Calculated properties

At the LAK level, trigonal Li₂Ti₇Nb₆O₃₀ (space group P3, no. 143) (-4.5% uniaxial strain along [1-100], other dimensions held) shows a theoretical band-gap energy of 3.09 eV.
At the DFT-PBEsol level, MgCdSi2As4 (space group I-4) shows an electron effective mass m* of 0.12 m₀.
At the DFT-HSE06 level, NiCuGaAl (space group F-43m) shows a ΔH_f of -0.37 eV atom⁻¹.
According to TM, FeCo4Pt (space group F-43m) has a density of states within about 0.2 eV of the Fermi energy of 1.047 states/eV per atom, an electron spin polarization in an energy window around E_F of -75.35 % and a max. atomic spin moment m_s of 2.878 μB.
According to DFT-PBEsol, MoCu3 (space group Pmmm) has an average volume per atom of 12.5 Å3/atom.
At the SCAN level, tetragonal dimanganese boride (space group I4/mcm, no. 140) (-3% uniaxial strain along [100]) shows a theoretical band-gap energy of 0.00 eV. When unstrained Mn2B (phase not stated) is measured, the band gap is 0 eV (a metal, no gap).
According to MACE-MPA-0 (machine-learned potential), rhombohedral SrLa₂SnO₆ (space group R3̄, no. 148) has a VRH shear modulus G of 47.73 GPa, a Young's modulus E in the Hill approximation of 119.8 GPa, an elastic stiffness constant C11 of 181.9 GPa, an elastic stiffness constant C12 of 70.76 GPa, an elastic stiffness constant C13 of 27.99 GPa and an elastic stiffness constant C33 of 134.1 GPa.
At the r2SCAN+rVV10 level, tetragonal Ni₂Cu₂Al₃ (space group I4mm, no. 107) (-2.4% biaxial strain in the (001) plane) shows an average volume per atom of 11.8 Å3/atom.